First-principles data

We ran DFT-PBEsol on Nb3Pd4Si4 (space group Immm) and found that its DOS within ~0.4 eV of EF is 0.602 states/eV per atom, its isotropic shear modulus μ (Hill approximation) is 72.69 GPa, its polycrystalline Young's modulus (Hill) is 194.1 GPa, its Poisson's ratio (Hill) is 0.335, its polycrystalline longitudinal elastic wave velocity vl is 5.972 km/s and its transverse wave speed cT in a polycrystalline solid is 2.973 km/s. When MoVTaZrS8 (space group Pmm2) is calculated with DFT (r2SCAN), the DOS within ~0.4 eV of EF is 0.393 states/eV per atom, the spin polarization near the Fermi level is 32.45 % and the highest spin magnetic moment among all atomic sites is 0.991 μ_B. When zirconium titanium platinum selenide (Zr2TiPtSe8) (space group P2/m) (P = 1 GPa) is calculated with rev-vdW-DF2, the DOS within ~0.4 eV of EF is 0.282 states/eV per atom. We ran DFT-PBEsol on niobium molybdenum oxide (Nb2MoO6) (space group P-31m) (ordering with P-31m symmetry, 67% of pairs unlike) and found that its DOS within ~0.4 eV of EF is 0.669 states/eV per atom. We ran optB88-vdW on Pt2WMoNbSi6 (space group P1) (ordering with P1 symmetry, 100% of pairs unlike) (remark: doubtful: the average over energy may be far from the value at the Fermi level itself, and can even change the other way) and found that its DOS within ~0.4 eV of EF is 0.474 states/eV per atom. We ran DFT-PBEsol on Ca2Nb2Ni11Pd (space group I4/mmm) and found that its DOS within ~0.4 eV of EF is 0.854 states/eV per atom. We ran DFT (LDA) on tin vanadium platinum selenide (SnVPt2Se8) (space group P2/m) and found that its DOS within ~0.4 eV of EF is 0.402 states/eV per atom, its spin polarization near the Fermi level is 38.90 % and its highest spin magnetic moment among all atomic sites is 1.279 μ_B. When Hf6NO (space group P3) is calculated with AM05, the DOS within ~0.4 eV of EF is 0.555 states/eV per atom. When Mn3NiAl4 (space group C2/m) is calculated with DFT-PBEsol, the DOS within ~0.4 eV of EF is 0.732 states/eV per atom, the spin polarization near the Fermi level is -44.42 %, the highest spin magnetic moment among all atomic sites is 2.037 μ_B and the energy relative to the ordered Pmmm structure is 1.420 meV per atom. We ran DFT (r2SCAN) on the Mn-Ni-Ga compound MnNi3Ga2 (space group P-3m1) (magnetic configuration: parallel) and found that its DOS within ~0.4 eV of EF is 0.561 states/eV per atom, its spin polarization near the Fermi level is -25.34 % and its highest spin magnetic moment among all atomic sites is 3.787 μ_B. When the Ti-Fe-Ir-Pt compound Ti8Fe6IrPt (space group I4/mmm) is calculated with DFT (r2SCAN), the DOS within ~0.4 eV of EF is 0.705 states/eV per atom. We ran DFT-PBEsol on Ni4Zr3Si3Ge (space group Imm2) (-3% biaxial strain in (001), no Poisson relaxation) and found that its DOS within ~0.4 eV of EF is 0.380 states/eV per atom, its E_strain is 38.75 meV per atom and its avg. in-plane stress (+ = tension) is -15.46 GPa. When RbK2P (space group Pm-3m) is calculated with DFT-PBEsol, the DOS within ~0.4 eV of EF is 0.467 states/eV per atom, the ω_max(Γ) of the simulation cell is 231.8 cm-1 and the energy relative to the ordered Fm-3m structure is 175.9 meV per atom. When BAl6As6Sb (space group R3m) (on the lattice of BAl6P6Sb) is calculated with DFT-PBEsol, the DOS within ~0.4 eV of EF is 0.084 states/eV per atom. When Ge7Si6C (space group R3m) (P = 8 GPa) is calculated with DFT-PBEsol, the DOS within ~0.4 eV of EF is 0.097 states/eV per atom. When the Ti-V-Mo-Co compound Ti3V3MoCo (space group Fmmm) is calculated with DFT (LDA), the DOS within ~0.4 eV of EF is 1.265 states/eV per atom. We ran DFT (LDA) on VW3Se3Te5 (space group P3m1) and found that its DOS within ~0.4 eV of EF is 0.243 states/eV per atom, its spin polarization near the Fermi level is -10.47 % and its highest spin magnetic moment among all atomic sites is 0.710 μ_B. When the Co-Cu compound CoCu11 (space group C2/m) (+4.5% biaxial strain in (010), no Poisson relaxation) is calculated with DFT (r2SCAN), the DOS within ~0.4 eV of EF is 0.344 states/eV per atom, the spin polarization near the Fermi level is -13.11 %, the highest spin magnetic moment among all atomic sites is 1.964 μ_B, the E_strain is 47.73 meV per atom and the avg. in-plane stress (+ = tension) is 13.01 GPa. When scandium titanium niobium silicide (ScTiNb2Si2) (space group Ima2) is calculated with r²SCAN+SOC, the DOS within ~0.4 eV of EF is 0.673 states/eV per atom. When the Sr-Ga-Pb compound Sr5Ga5Pb (space group P-6m2) is calculated with DFT-PBEsol, the DOS within ~0.4 eV of EF is 0.379 states/eV per atom. We ran DFT (r2SCAN) on the Fe-Cu-Pt-Ni compound Fe3CuPtNi7 (space group Pmmm) and found that its DOS within ~0.4 eV of EF is 0.620 states/eV per atom, its spin polarization near the Fermi level is -55.21 %, its isotropic shear modulus μ (Hill approximation) is 94.48 GPa, its polycrystalline Young's modulus (Hill) is 246.2 GPa, its highest spin magnetic moment among all atomic sites is 3.294 μ_B and its Poisson's ratio (Hill) is 0.303. We ran hybrid DFT (HSE06) on InAg2SbSe4 (space group Cmme) and found that its DOS within ~0.4 eV of EF is 0.148 states/eV per atom. When Y4In2O (space group P21/m) (-1% biaxial strain in the (001) plane) is calculated with SOGGA11, the DOS within ~0.4 eV of EF is 0.596 states/eV per atom. When ordered InAs0.5P0.5 (space group Imm2) is calculated with vdW-DF3-opt2, the DOS within ~0.4 eV of EF is 0.471 states/eV per atom.